C₃₀H₂₂N₂O₂S₄ (P1̄) by r2SCAN + spin-orbit coupling -> SOC-induced valence-band spin splitting 0.00 meV, valence-band linear Rashba/Dresselhaus spin-splitting coefficient 0.00 eV Å, spin-splitting energy ΔE (CB) 0.00 meV, conduction band spin splitting parameter αc 0.00 eV Å
La₄MgFe intermetallic (F4̄3m) by r2SCAN -> Fermi-level DOS projected onto La 5d orbitals (per eV per La atom) 1.06, Fermi-level DOS projected onto La 4f orbitals (per eV per La atom) 0.098, Fermi-level DOS projected onto Fe 3d orbitals (per eV per Fe atom) 0.87
VSb₃(PO₄)₆ (R3) by r2SCAN+U -> d ln M/d ln V 0.00, K 71.5 GPa
actinium titanium vanadium oxide (Ac₂TiVO₆) (P2₁/c) by r2SCAN+U -> electron density-of-states effective mass 3.0 m₀, electron effective density of states (Nc) at room temperature 1.3e+20 cm⁻³, ΔE to next CB (same spin) 0.12 eV, hole effective mass 3.8 m₀, m*_DOS,h 5.5 m₀, effective density of states in the valence band at room temperature 3.2e+20 cm⁻³